According to DFT (LDA), Ca-Hf co-doped h-BN-like AlN (16.7% Ca, 16.7% Hf of cation sites), constrained to be planar (epitaxially strained to the (0001) plane of the wurtzite phase at +3% biaxial strain, single Al32Ca8Hf8N48 SQS) (remark: not checked against measurements) has an energy relative to the wurtzite film of 107.5 meV per formula unit.
At the PBE0-D3(BJ)//ωB97X-D3(BJ) level, gaseous Ga(OH)(Me-amd)2 (name: bis(N,N'-dimethylacetamidinato)(hydroxo)gallium) (remark: not checked against measurements; the ion is at best metastable; a dipole-bound anion wouldn't show in this basis) shows an adiabatic electron affinity (the anion is rearranged) of -0.13 eV.
According to PBEsol ΔSCF on r2SCAN geometries, Ge on Al's site next to Hf on Al's site in wurtzite AlN (P63mc) (charge -2, atom: N with 3 Al at 1.78 to 1.95 Å and 1 Hf at 2.01 Å, 2.0 Å from the defect) (remark: such values missed their lab check) has a core-level N 1s binding-energy shift (relative to the perfect crystal) of -2.39 eV.
According to PBEsol ΔSCF on r2SCAN+rVV10 geometries, a C atom (in C6H18N3Si; bonded to 3 H and N; C-N 1.49 Å) of reacted SiH(NMe2)3 (split into C6H18N3Si (on N and Si) and H (on N)) on clean β-Si3N4(0001) slab (0.67 nm⁻² coverage) (remark: not checked against measurements; the surface is metastable, as it has a lower form; other products may be lower) has a core-level C 1s binding-energy shift (relative to C bonded to 3 H and N in gaseous SiH(NMe2)3) of -0.60 eV.
According to one-shot HSE06 on r2SCAN+rVV10 orbitals and geometries, a free-standing (001) film of 6 cation layers cut from polar orthorhombic (Pca21) ZrO2 (polar axis c, 1×2 cell, with 2 × (OH⁻ added on the positive face and H⁺ added on the negative face), doped with 1 Ce for Zr per 53 Å² cell, dopants in the outermost cation layer at the polarization's positive face) (remark: not checked against measurements) has a solution energy (taking up fluorite CeO2 and giving off monoclinic ZrO2) of -0.190 eV per Ce.
According to RPBE, Ar diffusion along the coincidence interface of Ru(0001) with Ti-terminated TiN(111) (domain-matched at 16:13 surface unit cells, 13.9° twist, TiN carrying strains of 0.3% and 0.3%) (remark: the same calculation in r2SCAN missed its lab check; an idealized interface) has an activation energy including any defect formation (along [2-1-10]) of 3.04 eV, an activation energy including any defect formation (along [01-10]) of 3.04 eV, an activation energy in the easiest direction minus the bulk's of -0.47 eV and an activation energy in the easiest direction minus the bulk's, plus the segregation energy of -2.22 eV.
According to LAK on r2SCAN geometries, an O atom (bonded to 1 In and 3 Zn; to 2 In and 2 Zn without the defect; 3.09 Å from the defect) at an O vacancy (charge 0; the missing O was bonded to 1 Ga and 3 Zn; nearest metals Ga at 1.6 Å, Zn at 1.7 Å, Zn at 1.9 Å, Zn at 2.4 Å and Zn at 3.4 Å) in a-InGaZnO (In:Ga:Zn = 2:1:3) (remark: such values missed their lab check; a learned potential made the glass) has a quadrupole coupling C_Q of ¹⁷O of 2.06 MHz.
At the r2SCAN ΔSCF on r2SCAN+rVV10 geometries level, a surface O atom (bonded to 3 Al, and to Ga of the adsorbate; 2.0 Å below the adsorbate-free surface's top heavy atom) beside intact adsorbed GaEt3 on a-Al2O3 with F coverage of 7.2 nm⁻² (0.90 nm⁻² coverage) (remark: its lab check passed, but had no case like this; one small patch, and a learned potential made the glass; the surface is metastable, as it has a lower form; a bond of the surface opens) shows a core-level O 1s binding energy (from the vacuum level of the adsorbate-free surface, calibrated to one measured line) of 538.48 eV, a core-level O 1s binding-energy shift (relative to the substrate's own line) of 0.76 eV, an initial-state part of the O 1s shift (relative to the substrate's own line) of 0.94 eV and a final-state (screening) part of the O 1s shift (relative to the substrate's own line) of -0.18 eV.
According to rev-vdW-DF2 with HSE06 band edges, a Li-on-As substitution in As2Se3 (C2/m, #12) (at the 4i position with 6 Se nearest neighbours, average bond length 2.68 Å, with elemental reservoirs) (remark: not checked against measurements) has a formation energy with Fermi level in mid gap of -1.27 eV and a most stable charge with Fermi level in mid gap of -2 e.
At the LDA on r2SCAN+rVV10 geometries level, a free-standing (0001) film of 6 cation layers cut from hexagonal (P-3m1) La2O3 (indexed on a 3.9 × 3.9 × 6.1 Å cell, 2×2 cell, bare, doped with 1 Lu for La per 53 Å² cell, dopants in the outermost cation layer) (remark: not checked against measurements) shows a solution energy (taking up bixbyite Lu2O3 and giving off hexagonal La2O3) of 1.140 eV per Lu and a change on doping in the vacuum-level step (face near the dopants minus far face) of -0.18 eV.
According to TASK on r2SCAN geometries, MgZnO2 in space group Pmc2₁ with 1.56% H substitution on the O sublattice, 6.6×10²⁰ cm⁻³ (ordered alloy, periodic array of neutral dopants, site beside 2 Mg and 2 Zn, at the undoped r2SCAN lattice, site symmetry m, no spin-orbit coupling) (remark: the same calculation in HSE06 missed its lab check; another form is close in energy, and other methods may prefer it) has an optical effective mass of the electrons of 0.569 m_e and a unscreened plasma energy of 1.27 eV.
According to hybrid DFT (HSE06), a Lu-on-Hf substitution in ferroelectric orthorhombic HfO2 (charge +1, spin 1, about C1 symmetry, nucleus: O with 3 Hf at 2.07 to 2.17 Å, 2.73 Å from the atom with the most spin) (remark: a lower, rearranged state exists; the electron may be partly the host's own) has an isotropic ¹⁷O hyperfine coupling a of -3.48 MHz, an axial ¹⁷O hyperfine coupling b (A∥ = a + 2b) of -4.01 MHz, a quadrupole coupling eQVzz/h of ¹⁷O of 0.95 MHz, a field-gradient asymmetry η of 0.66, a net spin on the atom (in its Voronoi cell) of 0.045 electrons and a net s spin on the atom (in its PAW sphere) of 0.001 electrons.
At the DFT (LDA) level, a parallel bilayer of boron phosphide in Ab Bc stacking (sites lettered from the bottom, anions in capitals) (remark: not checked against measurements) shows a valence band maximum relative to the vacuum above of -5.227 eV and a conduction band minimum relative to the vacuum above of -4.563 eV.
According to HSE06 on r2SCAN geometries, an O atom (bonded to 4 Zn at 1.91 to 2.08 Å) in amorphous Ga-Zn oxide (Ga:Zn = 1:5) (defect-free, quenched sample 7) (remark: such values missed their lab check; a learned potential made the glass) has a quadrupole coupling C_Q of ¹⁷O of -1.68 MHz.
According to HSE06 on r2SCAN geometries, an O atom (bonded to 2 In and 2 Zn; 2.52 Å from the defect) at an O vacancy holding one H (charge +1; as H on metal; the missing O was bonded to 1 In and 3 Zn; nearest metals Zn at 1.9 Å, Zn at 2.0 Å, In at 2.3 Å, Zn at 2.6 Å and Zn at 3.4 Å) in non-crystalline In-Zn oxide of metal composition In:Zn = 1:2 (remark: such values missed their lab check; a learned potential made the glass) has a quadrupole coupling C_Q of ¹⁷O of 2.08 MHz.
According to r2SCAN+rVV10, a surface Si atom (bonded to 3 Si, and to N of the adsorbate; 1.4 Å below the adsorbate-free surface's top heavy atom) beside reacted Ti(NMe2)4 (split into C6H18FN3Ti (with F from the slab, with no bond to the surface) and C2H6N (on Si)) on Si(100)-(2×1), with one F on each dimer atom (coverage 0.85 per nm²) (remark: other products may be lower) has a shortest bond length Si-Si of 2.36 Å, a longest bond length Si-Si of 2.49 Å and a bond length Si-N (to the adsorbate) of 1.72 Å.